Relaxed structures from a DFT study of Nb on Al's site in InAlP2 (P-4m2)

They can include metastable forms and reference structures, such as a clean host or a free molecule. Learned potentials proposed many of the starting structures, and made any amorphous part.

A periodic cell (Al11In12NbP24, charge +2), relaxed in r2SCAN:
48
Lattice="-4.0164 -8.0328 -5.6938 4.0164 -8.0328 5.6938 -8.0328 4.0164 5.6938" pbc="T T T"
Al -6.083 -6.02 -2.814
Nb -2.01 -6.032 -2.831
P -2.006 -8.076 -1.559
P -6.025 -8.038 -1.562
P -6.019 -3.996 -1.553
P -2.02 -3.991 -1.556
P -2.016 -12.073 -1.541
In -4.063 -8.03 0.027
In -8.044 -4.064 -0.026
In -4.067 -4.023 0.047
P -4.011 -10.045 1.542
P -4.007 -1.996 1.546
P -0.008 -14.059 1.572
P -0.016 -10.049 1.558
P -8.025 -6.03 1.55
P -4.011 -6.032 1.56
P -0.009 -6.038 1.558
P -8.03 -1.999 1.572
P -0.017 -2.013 1.559
Al -6.026 -10.03 2.822
Al -2.025 -10.022 2.849
Al -10.04 -6.092 2.806
Al -6.021 -6.027 2.845
Al -2.013 -6.025 2.862
Al -5.972 -2.003 2.885
Al -2.018 -2.021 2.86
P -6.018 -12.03 4.127
P -6.017 -8.037 4.134
P -6.014 -4.024 4.134
P -2.005 -4.021 4.143
P -6.03 0.017 4.137
P -2.002 -8.034 4.152
P 2 -8.009 4.152
In -8.019 -7.989 5.654
In -4.018 -7.969 5.665
In -0.004 -8.02 5.701
In -7.978 -4.015 5.708
In -4.004 -4.008 5.687
In -0.011 -4.016 5.693
In -7.991 -0.015 5.723
In -4.018 -0.001 5.683
In -8.02 3.961 5.655
P -0.009 -6.016 7.239
P -4.016 -2.004 7.23
P -4.012 -6.011 7.255
Al -6.027 -5.964 8.507
Al -2.003 -6.014 8.54
Al -6.013 -2.008 8.52

A periodic cell (Al11In12NbP24, atomic moments summing to 1.4 μB), relaxed in r2SCAN:
48
Lattice="-4.0164 -8.0328 -5.6938 4.0164 -8.0328 5.6938 -8.0328 4.0164 5.6938" pbc="T T T"
Al -6.068 -6.031 -2.85
Nb -2.005 -6.029 -2.839
P -2.021 -12.066 -1.56
P -6.032 -8.034 -1.55
P -6.022 -4.023 -1.564
P -2.012 -8.114 -1.507
P -2.011 -3.938 -1.509
In -8.031 -8.029 0.007
In -4.037 -8.046 0.022
In -8.02 -4.03 -0.013
In -4.035 -4.002 0.02
P -0.076 -14.057 1.511
P 0.001 -6.024 1.54
P -7.955 -2.002 1.511
P -4.027 -10.053 1.563
P -0.005 -10.049 1.552
P -8.026 -6.025 1.555
P -4.015 -6.023 1.551
P -3.994 -1.994 1.56
P 0.006 -1.998 1.563
Al -2.013 -10.046 2.843
Al 1.999 -10.01 2.841
Al -10.035 -6.057 2.842
Al -6.018 -6.023 2.849
Al -2.001 -6.023 2.837
Al -6.033 -10.042 2.856
Al -5.985 -2 2.856
Al -1.995 -2.007 2.854
P -6.027 -12.05 4.146
P -6.02 -8.031 4.142
P -2 -8.032 4.122
P 1.994 -8.018 4.133
P -6.014 -4.015 4.139
P -2.006 -4.019 4.134
P -6.02 0.007 4.148
In -8.043 -8.02 5.671
In -3.998 -8.007 5.678
In -0.005 -8.029 5.693
In 4.003 -8.048 5.674
In -8.013 -4.03 5.704
In -4.008 -4.01 5.693
In -0.005 -4.019 5.694
In -8.018 0.019 5.711
P -4.024 -6.011 7.247
P -0.032 -6.024 7.243
P -4.017 -2.005 7.247
Al -2.025 -6.022 8.547
Al -6.029 -2.009 8.527

A periodic cell (Al11In12NbP24, charge -2), relaxed in r2SCAN with forces of up to 0.19 eV/Å left:
48
Lattice="-4.0164 -8.0328 -5.6938 4.0164 -8.0328 5.6938 -8.0328 4.0164 5.6938" pbc="T T T"
Al -6.036 -6.05 -2.891
Al -2.003 -10.049 -2.837
P -2.032 -12.067 -1.592
P -2.013 -8.056 -1.574
P -6.004 -4.057 -1.595
P -2.017 -4.043 -1.592
P -6.031 -8.038 -1.546
In -0.045 -12.058 -0.025
In -3.987 -8.047 0
In -0.03 -8.046 -0.014
In -7.982 -4.037 -0.021
In -3.984 -4.006 -0.017
In -0.047 -3.975 -0.016
P -0.056 -14.071 1.485
P -0.011 -10.054 1.528
P 0.006 -6.016 1.526
P -7.951 -2.032 1.51
P -4.035 -10.061 1.567
P -8.022 -6.04 1.552
P -4.012 -6.027 1.554
P -3.983 -2.008 1.568
P 0.011 -1.992 1.56
Al -2.005 -10.071 2.833
Al 1.977 -10.07 2.85
Al -6.012 -6.038 2.85
Al -1.99 -6.023 2.824
Al 1.983 -6.045 2.833
Nb -10.029 -2.036 2.792
Al -5.988 -2.016 2.836
Al -6.032 -10.065 2.877
Al -1.981 -2.002 2.854
P 1.979 -8.056 4.098
P -6.019 -8.045 4.15
P -1.995 -8.042 4.1
P -6.02 -4.028 4.14
P -2.006 -4.023 4.14
P -6.026 -12.083 4.15
P -6.027 -0.013 4.152
In -3.982 -8.055 5.691
In -0.001 -8.051 5.686
In 3.973 -8.041 5.662
In -4.024 -4.039 5.7
In 0.007 -4.03 5.692
In -4.02 -0.012 5.702
P -4.031 -6.039 7.246
P -0.035 -6.042 7.241
P -4.018 -2.027 7.257
Al -2.031 -6.047 8.55

A periodic cell (Al11In12NbP24, charge -2, atomic moments summing to 1.5 μB), relaxed in r2SCAN:
48
Lattice="-4.0164 -8.0328 -5.6938 4.0164 -8.0328 5.6938 -8.0328 4.0164 5.6938" pbc="T T T"
Al -6.078 -6.042 -2.866
Al -2.027 -10.019 -2.821
P -2.05 -12.051 -1.578
P -2.048 -8.014 -1.565
P -6.02 -4.044 -1.581
P -2.044 -4.032 -1.58
P -6.039 -8.024 -1.534
In -0.055 -12.074 -0.007
In -8.049 -8.018 0.015
In -4.009 -8.046 0.011
In -0.052 -8.039 -0.023
In -8.018 -4.038 -0.028
In -4.007 -4.007 0
In -0.056 -3.984 -0.027
P -7.788 -1.997 1.432
P -0.118 -14.066 1.53
P -0.033 -10.053 1.535
P -0.018 -6.011 1.518
P -4.05 -10.058 1.584
P -8.043 -6.017 1.568
P -4.028 -6.024 1.561
P -3.956 -2 1.577
P 0.003 -1.996 1.558
Nb -9.934 -2.012 2.646
Al -2.027 -10.058 2.847
Al -2.007 -6.015 2.83
Al 1.966 -6.025 2.832
Al -6.048 -10.05 2.869
Al 1.96 -10.061 2.854
Al -6.027 -6.022 2.861
Al -5.94 -1.993 2.862
Al -1.976 -1.994 2.873
P -6.052 -8.035 4.147
P -2.005 -8.025 4.102
P 1.961 -8.035 4.108
P -6.037 -4.008 4.144
P -2.016 -4.017 4.143
P -6.061 -12.054 4.158
P -6.041 0.012 4.153
In -4.009 -7.997 5.664
In -0.023 -8.041 5.702
In 3.952 -8.026 5.688
In -4.032 -4.013 5.698
In -0.015 -4.021 5.71
P -4.06 -6.014 7.247
P -0.074 -6.029 7.255
P -4.038 -2.003 7.254
Al -2.062 -6.019 8.554

A periodic cell (Al11In12NbP24, charge -1, atomic moments summing to 0.7 μB), relaxed in r2SCAN with forces of up to 0.13 eV/Å left:
48
Lattice="-4.0164 -8.0328 -5.6938 4.0164 -8.0328 5.6938 -8.0328 4.0164 5.6938" pbc="T T T"
Al -6.069 -6.035 -2.87
Al -2.012 -10.045 -2.826
P -2.028 -12.062 -1.57
P -6.024 -4.031 -1.572
P -2.018 -8.056 -1.532
P -6.041 -8.031 -1.542
P -2.022 -3.987 -1.547
In -0.026 -12.044 -0.022
In -8.042 -8.02 0.015
In -4.017 -8.045 0.01
In -0.011 -8.035 -0.001
In -8.013 -4.025 -0.01
In -4.015 -4.008 0.002
In -0.024 -3.989 0.002
P -0.086 -14.059 1.495
P -0.019 -10.046 1.536
P -0.003 -6.018 1.536
P -7.951 -2.002 1.498
P -4.038 -10.055 1.566
P -8.032 -6.019 1.564
P -4.022 -6.022 1.553
P -3.989 -1.998 1.556
P 0.005 -1.993 1.564
Al -2.018 -10.052 2.838
Al 1.976 -10.032 2.849
Al -2.003 -6.017 2.83
Al 1.989 -6.027 2.836
Nb -10.039 -2.011 2.804
Al -5.989 -1.996 2.84
Al -6.037 -10.045 2.868
Al -6.021 -6.02 2.853
Al -1.993 -1.997 2.853
P -6.023 -8.029 4.146
P -2.003 -8.028 4.11
P 1.983 -8.028 4.115
P -6.022 -4.009 4.141
P -2.014 -4.013 4.136
P -6.034 -12.059 4.15
P -6.029 0.008 4.153
In -3.992 -8.014 5.684
In -0.007 -8.033 5.686
In 3.982 -8.044 5.672
In -4.022 -4.009 5.699
In -0.005 -4.019 5.693
P -4.038 -6.009 7.247
P -0.049 -6.028 7.24
P -4.023 -2.002 7.256
Al -2.04 -6.027 8.547

A periodic cell (Al11In12NbP24, charge -1, atomic moments summing to 1.8 μB), relaxed in r2SCAN:
48
Lattice="-4.0164 -8.0328 -5.6938 4.0164 -8.0328 5.6938 -8.0328 4.0164 5.6938" pbc="T T T"
Al -6.12 -6.036 -2.859
Al -2.004 -10.047 -2.834
P -2.035 -12.06 -1.565
P -6.031 -4.032 -1.572
P -2.017 -8.067 -1.543
P -6.04 -8.031 -1.548
P -2.013 -3.98 -1.549
In -0.039 -12.054 -0.003
In -4.014 -8.051 -0.011
In -8.033 -8.021 0.014
In -8.009 -4.007 -0.001
In -4.011 -4.005 -0.013
In -0.014 -3.991 -0.018
P -0.174 -14.057 1.525
P -0.021 -10.043 1.548
P -4.016 -6.028 1.536
P -0.003 -6.019 1.522
P -7.86 -1.995 1.518
P -4.045 -10.052 1.57
P -8.023 -6.017 1.563
P -3.95 -2.002 1.558
P 0.021 -2 1.557
Nb -10.036 -2.01 2.721
Al -2.025 -10.053 2.841
Al -2.003 -6.021 2.822
Al 1.985 -6.025 2.833
Al -5.937 -1.996 2.848
Al -6.041 -10.043 2.871
Al 1.974 -10.03 2.856
Al -6.01 -6.023 2.85
Al -1.968 -2.001 2.853
P -2.006 -8.028 4.113
P 1.978 -8.02 4.129
P -6.011 -4.011 4.137
P -2.008 -4.02 4.133
P -6.045 -12.044 4.168
P -6.034 -8.029 4.157
P -6.018 0.007 4.15
In -3.994 -8.022 5.689
In -0.017 -8.036 5.7
In 3.973 -8.028 5.696
In -8.044 -4.028 5.672
In -4.014 -4.014 5.696
In -0.012 -4.019 5.703
P -0.092 -6.024 7.245
P -4.052 -6.012 7.25
P -4.025 -2.005 7.254
Al -2.063 -6.015 8.561

A periodic cell (Al11In12NbP24, charge +1, atomic moments summing to 0.7 μB), relaxed in r2SCAN:
48
Lattice="-4.0164 -8.0328 -5.6938 4.0164 -8.0328 5.6938 -8.0328 4.0164 5.6938" pbc="T T T"
Al -6.088 -6.026 -2.821
Nb -2.012 -6.028 -2.843
P -2.017 -12.074 -1.555
P -6.031 -8.04 -1.553
P -6.027 -4.006 -1.55
P -2.015 -8.106 -1.543
P -2.018 -3.95 -1.544
In -8.028 -8.033 0.007
In -4.051 -8.038 0.027
In -8.038 -4.039 -0.012
In -4.051 -4.014 0.035
P -0.067 -14.055 1.549
P -0.015 -10.048 1.546
P -0.008 -6.03 1.548
P -4.017 -10.051 1.551
P -8.022 -6.025 1.553
P -4.01 -6.027 1.556
P -7.973 -1.995 1.556
P -3.991 -1.995 1.553
P -0.002 -2.006 1.552
Al -6.028 -10.037 2.836
Al -2.018 -10.036 2.846
Al -10.035 -6.079 2.82
Al -6.017 -6.024 2.847
Al -2.007 -6.025 2.853
Al -5.967 -2.002 2.877
Al -1.997 -2.013 2.854
P -6.023 -12.038 4.136
P -6.019 -8.035 4.132
P -2.001 -8.036 4.139
P 1.997 -8.013 4.14
P -6.011 -4.021 4.14
P -2.002 -4.019 4.136
P -6.017 0.011 4.148
In -8.028 -8.007 5.657
In -4.011 -7.989 5.671
In -0.002 -8.023 5.699
In -7.999 -4.018 5.702
In -4.001 -4.009 5.691
In -0.004 -4.021 5.694
In -8.008 -0.002 5.712
P -4.019 -6.011 7.247
P -0.028 -6.021 7.247
P -4.017 -2.006 7.242
Al -6.033 -5.974 8.512
Al -2.019 -6.021 8.547
Al -6.023 -2.011 8.524
In -4.017 -4.047 11.356

A periodic cell (Al23In24NbP48, charge +2), relaxed in r2SCAN:
96
Lattice="0 8.0328 11.3876 8.0328 -12.0491 0 8.0328 12.0491 0" pbc="T T T"
In 8.046 -0.005 0.003
In 12.04 -0.003 0.003
In 8.045 4.019 0.007
In 12.04 4.021 0.008
P 8.024 -10.04 1.546
P 12.052 -2.009 1.548
P 8.041 2.006 1.546
P 12.042 2.008 1.547
P 4.025 6.026 1.55
P 8.026 10.04 1.548
P 8.028 -6.025 1.551
P 4.022 -2.012 1.553
P 8.032 -2.01 1.55
P 4.023 2.011 1.56
P 8.033 6.021 1.552
P 12.05 6.024 1.554
Al 6.016 -6.016 2.847
Al 10.042 -5.969 2.81
Al 6.034 -2.018 2.847
Al 10.041 -2.006 2.837
Al 6.033 6.034 2.847
Al 10.04 6.022 2.843
Al 6.015 10.032 2.845
Al 10.039 9.982 2.811
Nb 2.003 2.01 2.862
Al 6.085 2.011 2.883
Al 10.04 2.011 2.857
Al 13.999 2.009 2.881
P 6.026 -4.017 4.143
P 10.045 -4.01 4.142
P 6.035 -0.006 4.136
P 10.042 -0.004 4.132
P 14.051 -0.006 4.138
P 6.035 4.024 4.142
P 10.043 4.021 4.141
P 14.053 4.023 4.14
P 6.027 8.033 4.141
P 10.042 8.025 4.147
P 2.007 -0.026 4.153
P 2.009 4.041 4.161
In 8.033 -4.008 5.684
In 4.082 0.002 5.732
In 8.052 0.005 5.696
In 12.033 0.003 5.696
In 4.086 4.013 5.739
In 8.049 4.017 5.705
In 12.037 4.014 5.702
In 16 4.016 5.739
In 4.022 8.041 5.686
In 8.031 8.024 5.69
In 12.054 8.022 5.691
In 7.967 12.05 5.737
P 8.032 -6.011 7.242
P 8.032 -2.007 7.236
P 8.029 2.006 7.245
P 12.053 2.004 7.244
P 4.02 6.036 7.24
P 8.033 6.027 7.245
P 12.047 6.022 7.243
P 4.019 10.04 7.239
P 8.036 10.029 7.246
P 12.047 10.033 7.24
P 4.016 2.005 7.261
P 8.033 14.055 7.261
Al 6.032 -2.006 8.533
Al 10.04 -2.008 8.517
Al 10.041 2.02 8.528
Al 2.009 6.011 8.529
Al 6.03 6.018 8.542
Al 10.04 6.024 8.541
Al 14.049 6.016 8.539
Al 6.018 10.038 8.537
Al 10.041 10.043 8.546
Al 6.036 2.013 8.553
Al 6.01 14.06 8.554
Al 10.04 14.058 8.559
P 6.013 -0.008 9.84
P 10.042 -0.003 9.816
P 2.01 4.021 9.836
P 6.024 4.018 9.844
P 10.042 4.014 9.833
P 14.062 4.017 9.842
P 2.01 8.035 9.816
P 6.033 8.034 9.843
P 10.044 8.034 9.831
P 14.05 8.039 9.833
P 6.039 12.039 9.84
P 10.043 12.047 9.835
In 8.039 0.063 11.341
In 4.011 7.971 11.346
In 4.012 12.11 11.342
In 8.038 20.023 11.34
In 4.016 4.003 11.383
In 8.039 4.027 11.38
In 12.047 4.029 11.378
In 8.035 16.051 11.384

A periodic cell (Al23In24NbP48, atomic moments summing to 1.3 μB), relaxed in r2SCAN:
96
Lattice="0 8.0328 11.3876 8.0328 -12.0491 0 8.0328 12.0491 0" pbc="T T T"
In 4.019 -4.015 0
In 8.032 -4.018 0.001
In 12.051 -4.015 0.002
In 8.036 0.005 0.001
In 12.046 0.006 0
P 7.959 -10.043 1.512
P 8.033 -2.005 1.546
P 12.051 -2.003 1.547
P 4.071 2.009 1.53
P 8.052 2.011 1.548
P 4.019 6.022 1.548
P 8.029 6.019 1.544
P 12.047 6.019 1.544
P 8.031 10.038 1.55
P 8.036 -6.024 1.554
P 4.013 -2.01 1.554
P 12.033 2.009 1.551
Al 6.021 -6.023 2.842
Al 10.044 -5.98 2.848
Al 6.025 -2.009 2.845
Al 10.04 -1.989 2.841
Al 6.057 2.007 2.841
Al 10.04 2.006 2.848
Al 14.021 2.009 2.848
Al 6.024 6.023 2.847
Al 10.037 6.004 2.838
Al 6.023 10.04 2.848
Nb 1.989 2.012 2.854
Al 10.038 9.998 2.85
P 6.027 -4.016 4.142
P 10.042 -3.982 4.144
P 6.027 0 4.141
P 10.043 0.006 4.148
P 14.058 0 4.142
P 6.028 4.012 4.138
P 10.042 4.007 4.142
P 14.053 4.02 4.139
P 6.026 8.032 4.143
P 10.041 7.997 4.142
P 2.011 -0.073 4.173
P 2.016 4.094 4.174
In 8.023 -8.012 5.699
In 8.034 -4.016 5.696
In 4.03 -0.013 5.709
In 8.033 -0.001 5.697
In 12.051 -0.001 5.697
In 4.033 4.041 5.709
In 8.034 4.017 5.69
In 12.048 4.014 5.691
In 4.017 8.035 5.694
In 8.034 8.029 5.692
In 12.049 8.026 5.692
In 8.022 12.032 5.711
P 8.035 -2.01 7.247
P 4.011 2.014 7.233
P 8.033 2.01 7.242
P 12.048 2.01 7.244
P 8.037 6.02 7.24
P 12.043 6.018 7.241
P 4.015 10.04 7.247
P 8.037 14.065 7.228
P 8.024 -6.016 7.258
P 4.023 6.04 7.261
P 8.022 10.024 7.259
P 12.056 10.028 7.252
Al 6.029 -2.011 8.545
Al 10.041 -2.008 8.544
Al 6.018 2.014 8.529
Al 10.039 2.006 8.541
Al 2.006 6.029 8.545
Al 6.034 6.022 8.541
Al 10.039 6.022 8.541
Al 14.045 6.02 8.541
Al 6.017 10.035 8.55
Al 10.04 10.04 8.539
Al 6.031 14.064 8.526
Al 10.038 14.059 8.533
P 6.016 0.008 9.821
P 10.042 0 9.84
P 2.011 4.015 9.833
P 6.026 4.014 9.833
P 10.042 4.014 9.837
P 14.058 4.012 9.834
P 2.013 8.035 9.84
P 6.035 8.023 9.835
P 10.042 8.031 9.832
P 14.047 8.026 9.828
P 6.035 12.06 9.818
P 10.043 12.051 9.829
In 8.02 0.014 11.372
In 4.03 8.023 11.379
In 16.055 8.017 11.37
In 8.034 12.047 11.382
In 12.049 12.044 11.384
In 4.034 12.057 11.373
In 8.033 16.064 11.386

A periodic cell (Al23In24NbP48, charge -1, atomic moments summing to 1.7 μB), relaxed in r2SCAN:
96
Lattice="0 8.0328 11.3876 8.0328 -12.0491 0 8.0328 12.0491 0" pbc="T T T"
In 4.041 -0.004 0.001
P 7.889 -10.041 1.533
P 8.029 -6.019 1.547
P 8.033 -2.008 1.545
P 12.046 -2.011 1.543
P 4.154 2.004 1.533
P 8.078 2.01 1.537
P 12.002 2.009 1.541
P 4.018 6.027 1.545
P 8.035 6.019 1.54
P 12.048 6.021 1.54
P 8.032 10.029 1.547
P 4.017 -2.022 1.55
Al 6.019 -6.03 2.845
Al 6.025 -2.009 2.847
Al 10.039 -1.993 2.845
Nb 2.002 2.014 2.758
Al 6.087 2.005 2.835
Al 10.038 2.004 2.843
Al 13.989 2.004 2.84
Al 6.026 6.021 2.841
Al 10.039 6.005 2.84
Al 6.021 10.04 2.844
Al 10.04 -5.989 2.855
Al 10.041 10.006 2.861
P 6.026 -4.021 4.143
P 10.043 -3.987 4.149
P 2.012 -0.055 4.138
P 6.04 -0.002 4.135
P 14.048 -0.004 4.136
P 6.039 4.014 4.129
P 10.042 4.006 4.14
P 14.045 4.013 4.133
P 2.012 4.079 4.137
P 6.024 8.03 4.141
P 10.039 7.997 4.144
P 10.043 0.004 4.15
In 8.044 -8.008 5.659
In 8.033 -4.023 5.701
In 4.011 -0.012 5.665
In 8.031 -0.01 5.699
In 12.056 -0.009 5.698
In 4.012 4.039 5.664
In 8.033 4.013 5.688
In 12.05 4.015 5.689
In 4.018 8.029 5.702
In 8.032 8.029 5.696
In 12.048 8.029 5.693
In 8.044 12.036 5.668
P 4.011 2.013 7.208
P 8.031 2.005 7.245
P 12.048 2.006 7.243
P 8.034 6.014 7.242
P 12.046 6.017 7.243
P 8.025 10.031 7.248
P 12.05 10.033 7.244
P 8.036 14.068 7.205
P 8.028 -6.022 7.26
P 8.035 -2.014 7.254
P 4.019 6.029 7.259
P 4.011 10.038 7.254
Al 6.017 -2.014 8.539
Al 6.005 2.009 8.519
Al 10.039 1.997 8.546
Al 6.026 6.024 8.539
Al 10.038 6.019 8.538
Al 14.052 6.025 8.539
Al 6.026 10.031 8.54
Al 10.038 10.036 8.532
Al 6.041 14.058 8.515
Al 10.038 14.062 8.51
Al 10.039 -2.012 8.559
Al 2.006 6.033 8.552
P 6.012 0.005 9.815
P 2.008 4.011 9.827
P 6.026 4.011 9.825
P 10.043 4.011 9.833
P 14.059 4.011 9.822
P 6.036 8.024 9.828
P 10.043 8.027 9.827
P 14.046 8.028 9.827
P 6.041 12.055 9.808
P 10.042 12.055 9.813
P 10.044 -0.002 9.851
P 2.011 8.031 9.855
In 8.008 -0.005 11.383
In 4.016 4.017 11.378
In 8.03 4.014 11.382
In 12.056 4.01 11.382
In 8.037 8.036 11.383
In 12.045 8.037 11.386
In 16.045 8.034 11.386
In 4.049 12.042 11.381
In 8.039 12.045 11.373
In 12.043 12.045 11.377
In 8.032 16.065 11.379

A periodic cell (Al23In24NbP48, charge +1, atomic moments summing to 0.7 μB), relaxed in r2SCAN:
96
Lattice="0 8.0328 11.3876 8.0328 -12.0491 0 8.0328 12.0491 0" pbc="T T T"
In 8.041 0.001 0.003
In 12.045 0.002 0.003
In 8.041 4.017 0.003
In 12.043 4.019 0.005
P 8.028 -6.023 1.546
P 4.02 -2.012 1.548
P 8.031 -2.008 1.547
P 12.051 -2.008 1.545
P 8.049 2.009 1.549
P 12.031 2.01 1.55
P 4.025 6.028 1.542
P 8.034 6.022 1.547
P 8.027 10.038 1.544
P 7.976 -10.043 1.554
P 4.066 2.015 1.562
P 12.05 6.025 1.55
Al 6.019 -6.02 2.845
Al 10.043 -5.965 2.818
Al 6.029 -2.012 2.845
Al 10.04 -1.996 2.837
Al 6.029 6.029 2.843
Al 10.039 6.013 2.841
Al 6.019 10.038 2.844
Al 10.038 9.984 2.823
Nb 2.001 2.014 2.862
Al 6.078 2.012 2.87
Al 10.039 2.01 2.855
Al 14 2.009 2.87
P 6.027 -4.017 4.138
P 10.046 -3.992 4.138
P 2.002 -0.065 4.147
P 6.032 -0.003 4.141
P 10.042 0 4.139
P 14.052 -0.005 4.143
P 6.035 4.024 4.145
P 10.043 4.016 4.144
P 14.054 4.022 4.143
P 6.028 8.033 4.137
P 10.042 8.009 4.142
P 2.016 4.087 4.151
In 8.035 -4.009 5.682
In 4.048 0.001 5.712
In 8.043 0 5.696
In 12.042 -0.001 5.697
In 4.055 4.023 5.721
In 8.042 4.019 5.703
In 12.043 4.016 5.701
In 16.036 4.021 5.712
In 4.021 8.043 5.684
In 8.032 8.025 5.688
In 12.052 8.024 5.686
In 7.998 12.045 5.72
P 8.034 -6.013 7.239
P 8.033 -2.011 7.24
P 4.014 2.008 7.247
P 8.031 2.006 7.245
P 12.051 2.005 7.245
P 4.019 6.04 7.242
P 8.033 6.028 7.247
P 12.047 6.025 7.243
P 4.017 10.039 7.243
P 8.032 10.028 7.245
P 12.048 10.034 7.236
P 8.037 14.06 7.245
Al 6.027 -2.007 8.534
Al 10.04 -2.01 8.529
Al 6.028 2.011 8.545
Al 10.04 2.012 8.536
Al 2.009 6.021 8.535
Al 6.026 6.024 8.542
Al 10.04 6.026 8.542
Al 14.053 6.02 8.535
Al 6.02 10.037 8.539
Al 10.04 10.042 8.54
Al 6.02 14.059 8.542
Al 10.04 14.059 8.548
P 6.017 -0.005 9.837
P 10.043 -0.006 9.829
P 2.01 4.02 9.833
P 6.023 4.018 9.835
P 10.042 4.016 9.834
P 14.063 4.017 9.833
P 2.009 8.037 9.83
P 6.027 8.033 9.844
P 10.044 8.036 9.833
P 14.053 8.037 9.831
P 6.037 12.045 9.832
P 10.043 12.049 9.831
In 8.035 0.03 11.364
In 4.018 4.011 11.382
In 8.034 4.022 11.379
In 12.052 4.024 11.377
In 4.015 8.004 11.37
In 4.02 12.079 11.361
In 8.034 16.058 11.382
In 8.032 20.054 11.363

A periodic cell (Al11In12NbP24, charge +2), relaxed in HSE06:
48
Lattice="-4.0164 -8.0328 -5.6938 4.0164 -8.0328 5.6938 -8.0328 4.0164 5.6938" pbc="T T T"
Al -6.086 -6.021 -2.803
Nb -2.009 -6.03 -2.837
P -2.01 -8.069 -1.554
P -6.031 -8.042 -1.559
P -2.019 -3.995 -1.554
P -2.014 -12.066 -1.542
P -6.029 -3.995 -1.546
In -4.076 -8.029 0.034
In -8.053 -4.067 -0.028
In -4.077 -4.025 0.05
P -4.011 -10.044 1.54
P -0.017 -10.044 1.549
P -8.027 -6.03 1.545
P -4.01 -1.998 1.543
P -0.015 -2.014 1.548
P -0.01 -14.056 1.567
P -4.01 -6.029 1.558
P -0.006 -6.033 1.562
P -8.027 -1.997 1.566
Al -6.025 -10.033 2.824
Al -2.024 -10.024 2.849
Al -10.04 -6.087 2.803
Al -6.022 -6.023 2.843
Al -2.011 -6.025 2.864
Al -5.97 -2.005 2.893
Al -2.015 -2.022 2.856
P -6.02 -12.036 4.124
P -6.019 -8.035 4.127
P -6.014 -4.024 4.14
P -2.006 -4.02 4.143
P -6.02 0.016 4.141
P -2.003 -8.037 4.154
P 2.001 -8.02 4.156
In -8.015 -7.98 5.646
In -8.016 3.956 5.65
In -4.023 -7.962 5.658
In -0.003 -8.021 5.703
In -7.973 -4.006 5.717
In -4.002 -4.004 5.692
In -0.009 -4.014 5.693
In -7.979 -0.02 5.724
In -4.013 -0.009 5.693
P -4.014 -6.011 7.246
P -0.005 -6.015 7.238
P -4.018 -2.006 7.237
Al -6.026 -5.967 8.5
Al -2.004 -6.018 8.535
Al -6.013 -2.011 8.532

A periodic cell (Al11In12NbP24, charge +1, net moment 1 μB), relaxed in HSE06:
48
Lattice="-4.0164 -8.0328 -5.6938 4.0164 -8.0328 5.6938 -8.0328 4.0164 5.6938" pbc="T T T"
Al -6.081 -6.026 -2.821
Nb -2.012 -6.028 -2.844
P -2.015 -8.093 -1.553
P -2.015 -3.96 -1.557
P -2.015 -12.069 -1.548
P -6.025 -8.04 -1.547
P -6.025 -4.007 -1.544
In -8.029 -8.035 0.003
In -4.043 -8.034 0.023
In -8.039 -4.03 -0.008
In -4.043 -4.02 0.029
P -0.017 -10.05 1.539
P -4.019 -10.045 1.548
P -8.023 -6.023 1.545
P -0.003 -6.031 1.544
P -3.995 -2.003 1.547
P -0.002 -2.003 1.545
P -0.055 -14.056 1.557
P -4.011 -6.027 1.552
P -7.982 -1.992 1.566
Al -6.029 -10.041 2.84
Al -2.019 -10.035 2.848
Al -10.036 -6.074 2.819
Al -6.019 -6.023 2.849
Al -2.005 -6.023 2.851
Al -5.97 -2.001 2.878
Al -1.999 -2.014 2.852
P -6.022 -12.042 4.144
P -6.018 -8.036 4.138
P -2.003 -8.033 4.144
P 1.996 -8.016 4.145
P -6.015 -4.019 4.147
P -2.003 -4.019 4.141
P -6.026 0.012 4.153
In -8.026 -8.014 5.661
In -4.013 -7.997 5.674
In -0.004 -8.026 5.701
In -8.006 -4.016 5.701
In -4.002 -4.012 5.692
In -0.005 -4.016 5.695
In -8.015 -0.004 5.712
P -4.019 -6.018 7.242
P -0.023 -6.019 7.241
P -4.017 -2.008 7.236
Al -6.035 -5.977 8.51
Al -2.017 -6.021 8.543
Al -6.02 -2.01 8.53
In -4.015 -4.04 11.36

A periodic cell (Al11In12NbP24, net moment 2 μB), relaxed in HSE06:
48
Lattice="-4.0164 -8.0328 -5.6938 4.0164 -8.0328 5.6938 -8.0328 4.0164 5.6938" pbc="T T T"
Al -6.066 -6.033 -2.858
Nb -2.006 -6.029 -2.841
P -2.019 -12.064 -1.557
P -6.016 -4.028 -1.563
P -2.009 -8.106 -1.51
P -6.024 -8.034 -1.545
P -2.012 -3.945 -1.516
In -8.031 -8.028 0.003
In -4.028 -8.047 0.02
In -8.015 -4.019 -0.012
In -4.028 -4.003 0.016
In 0.004 -3.996 0.017
P -0.07 -14.056 1.514
P -8.027 -6.019 1.547
P -4.016 -6.024 1.543
P 0.004 -6.023 1.534
P -7.958 -2 1.519
P -4.028 -10.051 1.562
P -0.004 -10.057 1.551
P -3.995 -1.997 1.556
P 0.012 -1.993 1.558
Al -2.012 -10.044 2.848
Al 2 -10.013 2.842
Al -10.032 -6.052 2.846
Al -6.019 -6.022 2.849
Al -2.002 -6.019 2.834
Al -6.033 -10.046 2.859
Al -5.986 -1.999 2.856
Al -1.992 -2.007 2.851
P -6.023 -8.031 4.146
P -2.002 -8.026 4.128
P 1.995 -8.018 4.136
P -6.022 -4.013 4.146
P -2.006 -4.017 4.141
P -6.026 -12.052 4.157
P -6.03 0.008 4.155
In -8.043 -8.027 5.673
In -4.002 -8.018 5.678
In -0.004 -8.031 5.693
In 4.002 -8.041 5.678
In -8.02 -4.032 5.707
In -4.011 -4.015 5.693
In -0.003 -4.015 5.695
P -4.026 -6.022 7.239
P -0.036 -6.023 7.236
P -4.016 -2.007 7.239
Al -2.027 -6.021 8.547
Al -6.027 -2.009 8.529
